DFT results

Compound; System; Functional; Remark; Result
AlCl + H → Al + HCl (all species adsorbed on Ru(0001)); -; rev-vdW-DF2; this method puts whole depositions too far uphill; reaction energy (each species adsorbed separately) 2.10 eV
amorphous SiO2 surface bearing 4.1 OH groups per nm²; "reaction [C2H3O2]* + Ru(tmm)(CO)3 → [C2H3O2]Ru(tmm)(CO)2* + CO (Ru(tmm)(CO)3 = tricarbonyl(trimethylenemethane)ruthenium) at a full inhibitor layer of acetic acid (bound by AcOH + OH* → C2H3O2* + H2O; 3.4 per nm²), less one molecule per cell,, supercell area of 1.45 nm²"; ωB97M-V//r2SCAN+rVV10; "not checked against measurements; one patch of a glass that a learned potential made; the slab has a lower form"; "reaction energy (from the separated reactants to the adsorbed products) 0.53 eV; reaction energy (from the separated reactants to the separated products) 0.71 eV"
Mo(CH2CHCHCH2)3* → Mo(CH2CHCHCH2)2(CH2CHCHCH)* + H* on Mo(110); -; rev-vdW-DF2; this method puts whole depositions too far uphill; reaction energy (each species adsorbed separately) -1.29 eV
clean (111) surface of copper; "reaction SiH2I2 → SiHI2* + H* at a full inhibitor layer of butanethiol (bound by BuSH → C4H9S* + ½ H2; 6.1 per nm²), supercell area of 1.48 nm²"; optB88-vdW//r2SCAN+rVV10; "not checked against measurements; other bonds change too; the inhibitors move aside, over an unknown barrier"; reaction energy (from the separated reactants to the adsorbed products) 1.94 eV
WHCl5 + H → WCl5 + H2 reaction with all species adsorbed on W(110); -; rev-vdW-DF2; "this method puts whole depositions too far uphill; a pose with a barely broken bond is lower"; reaction energy (each species adsorbed separately) -0.26 eV
C6* chain scission to CCCC* and C2* on Rh(211); chain-C6: a chain of bare carbon atoms; optB88-vdW//rev-vdW-DF2; not checked against measurements; reaction energy (each species adsorbed separately) -0.67 eV
conversion of TaNI4* + H* to TaNI3* + HI* on the N termination of ε-TaN(10-11); -; optB88-vdW//rev-vdW-DF2; this method puts whole depositions too far uphill; reaction energy (each species adsorbed separately) 1.35 eV
F-terminated α-Al2O3(0001) (15.3 F/nm²); "ligand transfer F* + BCl3 → Cl* + BFCl2, which hands Cl to a top Al atom (originally bonded to 3 O and 3 F; already with 1 Cl in place of as many F), cell area 1.37 nm²"; rev-vdW-DF2//r2SCAN+rVV10; "not checked against measurements; a surface atom is also pulled from its site; the product has a lower form"; "reaction energy (from the separated reactants to the separated products) 1.77 eV; desorption energy of the gaseous product 0.12 eV"
the reaction NiCl2* + SiCl3* → NiCl* + SiCl4* on Ni/Si-terminated NiSi(111); -; rev-vdW-DF2; this method puts whole depositions too far uphill; reaction energy (each species adsorbed separately) 0.79 eV
Si0.5Ge0.5(100) 2×1 with a single F bonded to each dimer atom; "etch step F(g) → F (on the site's own Ge), with the surface's Ge-F parted (the first reaction of F• near the Ge-Si back bond of (*Si)GeF3; once the site has reacted with 2 F2), reactant-state bonds at one Ge centre: r(Ge–F) = 1.70/1.74/1.75 Å, r(Ge–Si) = 2.38 Å, cell area = 1.22 nm²"; RPBE//r2SCAN+rVV10; "not checked against measurements; its electronic state is in doubt; one random arrangement of the alloy"; reaction energy (from the separated reactants to the product) -3.35 eV
CH3N(CH)CH* fragmentation step giving CH3NCH* + CH* on an Ir(111) slab; -; rev-vdW-DF2; not checked against measurements; reaction energy (each species adsorbed separately) -0.58 eV